formula, space group, case, theory, remark, result
Cu2Ba2O5, Pna2_1, holes, r²SCAN + spin-orbit coupling, "The undoped crystal's own electrons and holes change the coefficient by 10 μV/K or more up to 10¹⁹ per cm³ at 900 K, and the second set's often at heavier doping and lower temperature too. Those values, of which some even have their sign reversed, hang on the gap, and on giving electrons and holes the same relaxation time. r2SCAN usually makes a gap too narrow; The holes are so heavy that they may hop rather than move in bands, which the calculation assumes", maximum power factor per unit relaxation time (PF/τ) at room temperature 6.8 ×10¹⁰ W/(m K² s); maximum power factor per unit relaxation time (PF/τ) at 600 K 6.8 ×10¹⁰ W/(m K² s)
BeZn3Te4, I-42m, electrons, HSE06 + spin-orbit coupling, -, maximum power factor per unit relaxation time (PF/τ) at room temperature 22 ×10¹⁰ W/(m K² s); maximum power factor per unit relaxation time (PF/τ) at 600 K 76 ×10¹⁰ W/(m K² s); maximum power factor per unit relaxation time (PF/τ) at 900 K 130 ×10¹⁰ W/(m K² s)
InAuGeS3, Cmcm, electrons, HSE06 + spin-orbit coupling, -, maximum power factor per unit relaxation time (PF/τ) at room temperature 12 ×10¹⁰ W/(m K² s); maximum power factor per unit relaxation time (PF/τ) at 600 K 37 ×10¹⁰ W/(m K² s); maximum power factor per unit relaxation time (PF/τ) at 900 K 65 ×10¹⁰ W/(m K² s)
AlMnSi, Pnma, electrons, HSE06 + spin-orbit coupling, -, maximum S²σ/τ at room temperature for abs(S) ≥ 100 μV/K 13 ×10¹⁰ W/(m K² s)
SnZnLa, P6_3/mmc, holes, r²SCAN + spin-orbit coupling, "The undoped crystal's own electrons and holes change the coefficient by 10 μV/K or more up to 10²⁰ per cm³ at 300 K, up to 10²¹ at 600 K and up to 10²¹ at 900 K, and the second set's often at heavier doping and lower temperature too. Those values, of which some even have their sign reversed, hang on the overlap, and on giving electrons and holes the same relaxation time. r2SCAN can close a real gap. HSE06 gives these bands no gap", maximum power factor per unit relaxation time (PF/τ) at 900 K 0.58 ×10¹⁰ W/(m K² s)
Ba2SrTe3, P-3m1, holes, r²SCAN + spin-orbit coupling, -, maximum power factor per unit relaxation time (PF/τ) at 600 K 17 ×10¹⁰ W/(m K² s); maximum power factor per unit relaxation time (PF/τ) at 900 K 29 ×10¹⁰ W/(m K² s)
Ge7Si25, P1, holes, HSE06 + spin-orbit coupling, -, maximum S²σ/τ at room temperature for abs(S) ≥ 100 μV/K 12 ×10¹⁰ W/(m K² s)
CrLa2O6, C2/c, electrons, HSE06 + spin-orbit coupling, "The electrons are so heavy that they may hop rather than move in bands, which the calculation assumes", maximum power factor per unit relaxation time (PF/τ) at room temperature 11 ×10¹⁰ W/(m K² s); maximum power factor per unit relaxation time (PF/τ) at 600 K 15 ×10¹⁰ W/(m K² s); maximum power factor per unit relaxation time (PF/τ) at 900 K 15 ×10¹⁰ W/(m K² s)